Q: What does r2SCAN+rVV10 with independent particles and HSE06's gap, at long wavelengths give for CuZn2InSe4 in I-42m?
A: The long-wave birefringence by independent particles is 0.042 and the long-wave refractive index by independent particles is 2.67.